[LAK on r2SCAN geometries] magnesium-doped InAlP2 (P-4m2) with [Mg_In] = 1.4×10²¹ cm⁻³ (12.5% of that sublattice), ordered alloy, periodic array of neutral dopants, at the undoped r2SCAN lattice, no spin-orbit coupling (remark: not checked against measurements): E_C at 0.21 of ΓZ minus E_CBM (undoped host) = 0.137 eV, change upon doping in the energy offset from the CBM of the conduction valley at fractional position 0.21 on the path from Γ to Z = -0.031 eV, energy of the R conduction valley above the CBM, undoped host = 0.324 eV, Δ energy of the R conduction valley above the CBM, doped vs. undoped = 0.024 eV